compound  system  theory  remark  ¹⁰⁵Pd axial hyperfine constant b (with A∥ = a + 2b) [MHz]
diamond (C)  Pd on a lattice site, charge -1, spin 3/2, about Td symmetry, nucleus: Pd with 12 C at 1.87 to 2.58 Å, part of the defect and with the most spin  PBEsol on HSE06 geometries  transition-metal guests' couplings missed their lab check; the orbital term is left out, and may be large  0.00